Calculated properties

ordered Ta0.5Nb0.5Tc [No. 225] by DFT (r2SCAN) → volume per atom 16.0 Å3/atom
In2PtBa (041) surface [No. 63] by DFT (r2SCAN) → surface formation energy 0.71 J m-2
MnCoCuGe2 [P3m1] by DFT (r2SCAN) → volume per atom 14.1 Å3/atom
NbTi5C5 [No. 8] by DFT (r2SCAN) → crystal density 5.24 g/cm^3, E_compound − E_competing phases -18 meV atom⁻¹, cohesive energy 7.13 eV per atom, DOS at the Fermi level 0.31 per eV per atom
Sr2OCN2 [No. 15] by DFT (r2SCAN) → crystal density 3.93 g/cm^3, E_compound − E_competing phases 59 meV atom⁻¹, cohesive energy 5.52 eV per atom
CaMn3Ti4O12 [Im-3] by DFT (r2SCAN) → rigidity modulus 114 GPa, Young modulus 290 GPa
monoclinic gallium sesquisulfide by HSEsol → calculated lowest direct bandgap 2.95 eV, crystal density 3.67 g/cm^3, E_compound − E_competing phases -30 meV atom⁻¹ [experiment: band gap 3.2 eV, density 3.65 g/cm³ (298 K)]
NaBa2N [R3m] by r2SCAN, harmonic → lowest Γ-point optical phonon frequency (r2SCAN, negative if imaginary) 28 cm⁻¹, r2SCAN wavenumber of the highest optical mode at Γ excluding the non-analytical term 324 cm⁻¹, lowest r2SCAN phonon frequency at zone-boundary points q = G/2 (negative if imaginary) 8 cm⁻¹, largest imaginary phonon frequency (r2SCAN, given as negative, 0 if none) 0 cm⁻¹, maximum phonon frequency (r2SCAN) 338 cm⁻¹, r²SCAN mean phonon frequency 117 cm⁻¹
Cd2MgS3 (110) surface [No. 36] by DFT (r2SCAN) → surface formation energy 0.49 J m-2
HfTa2B4 [Immm], (112) surface by DFT (r2SCAN) → surface formation energy 3.17 J m-2
Ir2Y2Ge [No. 15] by DFT (r2SCAN) → rigidity modulus 42 GPa, Young modulus 113 GPa
monoclinic gadolinium orthoniobate by DFT (r2SCAN) → crystal density 6.85 g/cm^3, E_compound − E_competing phases -113 meV atom⁻¹, cohesive energy 7.05 eV per atom
V2NiTe2O10 [No. 2] by r2SCAN+U → net magnetic moment μ 0.00 μB/atom
InAlTe3 [Cm] by AFQMC on cohesion (with the RPA's size correction) → AFQMC cohesive energy 3.16 eV per atom, correlation share of E_coh 46.3 %
Cr5AgS8 [No. 8] by DFT (r2SCAN) → ΔH_f -0.91 eV per atom
SiAsSe3 [R-3] by r2SCAN+rVV10 → net magnetic moment μ 0.00 μB/atom
AuMn3N (111) surface [No. 221] by DFT (r2SCAN) → vacuum work function 4.60 eV
SrLi2SiSe4 [No. 121] by diffusion Monte Carlo on cohesion (with LDA's fixed nodes, against r2SCAN) → ΔE_coh (DMC − DFT) 0.06 eV per atom
GaZn2AgS4 [No. 31] by DFT (r2SCAN) → net magnetic moment μ 0.00 μB/atom
NiTeO4 [P21/c], (11-1) surface by r2SCAN+U → ionisation energy 7.57 eV
NiWO4 [P2/c] by DFT (r2SCAN) → crystal density 8.00 g/cm^3, E_compound − E_competing phases -60 meV atom⁻¹
Be5Pd [No. 216] by DFT (r2SCAN) → net magnetic moment μ 0.00 μB/atom
MoZn3N4 (120) surface [No. 31] by DFT (r2SCAN) → surface formation energy 1.06 J m-2
InAsSe3 [No. 36] by hybrid DFT (HSE06) → calculated E_gap 1.16 eV